Task: estimate the DFT (PBEsol) result for C5GeSi5Sn (space group #6) (-2% (001) biaxial strain).
Answer: unit cell dimension a 5.632 Å, cell parameter along the b axis 3.079 Å, c 8.357 Å, calculated density 4.492 g cm⁻³, mean distance to the closest neighbouring atom 1.944 Å and shortest Ge–X distance (X in the first shell) 2.220 Å

Q: What does DFT (PBEsol) give for Bi2O8WZr (space group #5) (-1.2% (010) biaxial strain)?
A: The unit cell dimension a is 7.019 Å, the cell parameter along the b axis is 11.35 Å, the c is 5.062 Å, the calculated density is 8.690 g cm⁻³, the mean distance to the closest neighbouring atom is 1.998 Å and the shortest Zr–X distance (X in the first shell) is 1.994 Å.

Task: estimate the DFT (LDA) result for CuNiRh2 (space group #8) (+0.75% axial strain in the [100] direction).
Answer: unit cell dimension a 9.467 Å, cell parameter along the b axis 2.620 Å, c 4.382 Å, calculated density 11.30 g cm⁻³, mean distance to the closest neighbouring atom 2.530 Å and shortest Cu–X distance (X in the first shell) 2.532 Å

Q: What does DFT (PBE) give for Ag3Br2Cl2Li (space group #99)?
A: The unit cell dimension a is 4.021 Å, the c is 11.36 Å, the calculated density is 5.077 g cm⁻³, the mean distance to the closest neighbouring atom is 2.694 Å, the shortest Cl–X distance (X in the first shell) is 2.453 Å and the first-shell Cl bond distance (max.) is 2.846 Å.

When Zr0.5Ti0.5O2 (orthorhombic, Pbcn) at ambient pressure is measured, the density is 5.15 g/cm³ (theoretical density from unit cell).
Q: What does DFT (r2SCAN) give for ordered Zr0.5Ti0.5O2 (space group #11) (at p = 6 GPa) (remark: doubtful: the cell's symmetry or starting geometry may have kept it from a lower structure)?
A: The unit cell dimension a is 6.202 Å, the cell parameter along the b axis is 3.635 Å, the c is 6.603 Å, the calculated density is 5.299 g cm⁻³, the mean distance to the closest neighbouring atom is 1.907 Å and the shortest Ti–X distance (X in the first shell) is 1.778 Å.

Q: What does PBE+U give for O7RbScV2 (space group #13)?
A: The unit cell dimension a is 8.526 Å, the cell parameter along the b axis is 5.152 Å, the c is 7.106 Å and the lattice angle β of the conventional cell is 101.1 degrees.

Q: What does PBE+D3(BJ) give for ordered Sb2Se1.5Te1.5 (space group #31) (+1% (010) biaxial strain)?
A: The unit cell dimension a is 4.155 Å, the cell parameter along the b axis is 11.99 Å, the c is 11.70 Å, the calculated density is 6.308 g cm⁻³, the mean distance to the closest neighbouring atom is 2.787 Å and the shortest Sb–X distance (X in the first shell) is 2.637 Å.

Q: What does DFT (PBEsol) give for PbHfO3 (space group I4/m) (+1% biaxial strain in the (001) plane)?
A: The unit cell dimension a is 13.11 Å, the c is 3.922 Å, the calculated density is 8.542 g cm⁻³, the mean distance to the closest neighbouring atom is 2.014 Å, the shortest O–X distance (X in the first shell) is 1.918 Å and the first-shell O bond distance (max.) is 2.049 Å.

Q: What does DFT (PBEsol) give for a sheet of HfTiS2Se2?
A: The unit cell dimension a is 3.527 Å, the cell parameter along the b axis is 6.117 Å, the mean distance to the closest neighbouring atom is 2.488 Å, the out-of-plane distance between the outermost atoms is 3.251 Å, the shortest Se–X distance (X in the first shell) is 2.560 Å and the first-shell Se bond distance (max.) is 2.631 Å.

In experiments on Al2Cu (θ, I4/mcm) at ambient pressure, the density is 4.36 g/cm³.
Task: estimate the DFT (PBEsol) result for Al2Cu (space group #225) (at p = 20 GPa).
Answer: unit cell dimension a 5.473 Å, calculated density 4.760 g cm⁻³ and mean distance to the closest neighbouring atom 2.370 Å

Task: estimate the DFT (PBEsol) result for ordered SrHf0.5Ti0.5O3 (space group #25) (+1.2% (001) biaxial strain).
Answer: unit cell dimension a 4.059 Å, cell parameter along the b axis 8.028 Å, c 4.024 Å, calculated density 6.301 g cm⁻³, mean distance to the closest neighbouring atom 2.099 Å and shortest Ti–X distance (X in the first shell) 1.844 Å

Task: estimate the rVV10 result for BiGeSbTe4 (space group #166) (+1% axial strain in the [1-100] direction).
Answer: unit cell dimension a 4.432 Å, c 82.98 Å, calculated density 6.495 g cm⁻³, mean distance to the closest neighbouring atom 3.074 Å, shortest Te–X distance (X in the first shell) 3.060 Å and first-shell Te bond distance (max.) 3.322 Å